tetragonal Co2TiY [P4/mmm, No. 123]
functional: r2SCAN meta-GGA
optical reflectivity R at 450 nm: 52 %
optical reflectivity R at 550 nm: 52 %
optical reflectivity R at 633 nm: 52 %
optical reflectivity R at 650 nm: 51 %

tetragonal PdRhNb2 [P4/mmm, No. 123]
functional: r2SCAN meta-GGA
optical reflectivity R at 450 nm: 53 %
optical reflectivity R at 550 nm: 66 %
optical reflectivity R at 633 nm: 69 %
optical reflectivity R at 650 nm: 68 %

Ba2FeCmO6 [Fm-3m]
functional: r2SCAN+U
optical reflectivity R at 450 nm: 9 %
optical reflectivity R at 550 nm: 10 %
optical reflectivity R at 633 nm: 28 %
optical reflectivity R at 650 nm: 31 %

monoclinic GaZn6Ir2 [C2/m, No. 12]
functional: r2SCAN meta-GGA
optical reflectivity R at 450 nm: 49 %
optical reflectivity R at 550 nm: 50 %
optical reflectivity R at 633 nm: 50 %
optical reflectivity R at 650 nm: 50 %